Calculated properties

formula  space group  system  functional  remark  result
Si replacing Al at the coincidence heterointerface of Al3Sc(111) and the N-terminated (0001) face of WC-prototype TaN  -  one solute atom per 0.87 nm², matched at 1:4 surface cells, rotated by 0°, TaN strained by -1.6% and -1.6%  PBEsol  the same calculation in r2SCAN missed its lab check; an idealized interface, with no sites tried inside the TaN; the conductor would break within itself first; the fracture surfaces are metastable  Rice-Wang change in work of separation per solute atom, solute on the Al3Sc fracture surface (negative if embrittling) -0.39 eV
amorphous phase of InGaZnO4 (270 K/ps quench)  -  O atom (bonded to 1 Ga and 3 Zn; 3.23 Å from the defect) at an O vacancy (charge +2; the missing O was bonded to 2 In and 2 Zn; nearest metals In at 2.2 Å, In at 2.4 Å, Zn at 2.7 Å, Zn at 2.9 Å and Zn at 3.1 Å)  HSE06 on r2SCAN geometries  such values missed their lab check; a learned potential made the glass  C_Q(¹⁷O) 2.79 MHz
interstitial molecular O2 in amorphous In-Ga-Zn-O with In:Ga:Zn of 2:1:1  -  charge -1, as a superoxide ion, with O bonded to Zn at 2.07 Å, and O bonded to Zn at 2.12 Å, Zn at 2.35 Å  r2SCAN  a learned potential made the glass; in a larger cell the conduction band may take its electrons  O–O bond length 1.325 Å; highest defect-mode frequency in the harmonic, fixed-host approximation 1186 cm^-1; average Bader effective charge of the O in question -0.39 e
amorphous In-Ga-Zn oxide (In:Ga:Zn = 4:2:3)  -  O atom (bonded to 2 In and 2 Ga at 1.92 to 2.33 Å), defect-free, quenched sample 4  HSE06 on r2SCAN geometries  such values missed their lab check; a learned potential made the glass  C_Q(¹⁷O) 2.05 MHz
reaction Ir(acac)(CO)2(g) + N2H4(g) → Ir(s) + 1/2 C2H4(g) + 2 HCN(g) + 4 CO(g) + 7/2 H2(g)  -  acac: acetylacetonate  ωB97M(2) with measured sublimation enthalpies  the same calculation in ωB97M-V missed its lab check  ΔHr at 298 K 5.08 eV
diamond cubic silicon  -  platinum interstitial, charge +1, spin 1/2, about C2h symmetry, nucleus: Si with 4 Si at 2.34 to 2.36 Å, 2.34 Å from the atom with the most spin, mean of 2 alike  HSE06  probably depends on the cell's size; the isotropic part lacks core polarization  ²⁹Si A-tensor principal component of least magnitude 2.70 MHz; median-magnitude eigenvalue of A(²⁹Si) 5.24 MHz; largest-magnitude principal component of A(²⁹Si) 5.92 MHz
Na on Ta's site in amorphous Ru50Ta50  -  mean over sites  r2SCAN  a learned potential made the glass  Na Bader charge 0.73 e; volume of the Bader basin of Na 6.8 Å^3; local magnetic moment of Na 0.0 Bohr magnetons; separation of the sodium atom from its closest neighbor 2.68 Å
interstitial H in amorphous In-Zn oxide (In:Zn = 1:1)  -  162-atom sample no. 2  HISS + transition-state theory with r2SCAN prefactors  a learned potential made the glass; the activation energy is too high, to judge by measurements  Arrhenius activation energy of the defect diffusivity (q = +1, 100–400 °C) 1.31 eV; log₁₀(D₀ / cm² s⁻¹) for charge state +1, 100–400 °C -1.4
α-quartz silica  P3_221  arsenic at the silicon position, charge 0, spin 1/2, about C2 symmetry, nucleus: Si with 4 O at 1.60 to 1.62 Å, 4.55 Å from the atom with the most spin, mean of 2 alike  PBEsol on HSE06 geometries  this charge is never the stable one; the isotropic part lacks core polarization  isotropic hyperfine interaction with the ²⁹Si nucleus 0.82 MHz; silicon-29 dipolar hyperfine coupling constant (A∥ − A_iso)/2 -0.21 MHz
α-AlF3(01-12) at its fivefold site  -  reaction Al* + 3 F* + 3 H2(g) → Al vacancy + AlH3(g) + 3 HF(g) at a top Al atom (originally bonded to 5 F), 1.92 nm² cell  r2SCAN+rVV10  this method missed its lab check on which materials etch  net reaction energy per atom removed 11.04 eV
the gas-phase ion-pair formation e⁻ + MoO2EtCl → MoO2Cl⁻ + C2H5⁺ + e⁻  -  -  r2SCAN-D4//ωB97X-D3(BJ)  not checked against measurements; a ground state's spin is unsure  thermochemical onset at 0 K 8.73 eV
the reaction cyclo[C(CHCH)CHCHCHCH]* → cyclo[C(CHCH)CCHCHCH]* + H* on Rh(211)  -  -  RPBE//rev-vdW-DF2  -  activation barrier relative to the adsorbed reactant 0.95 eV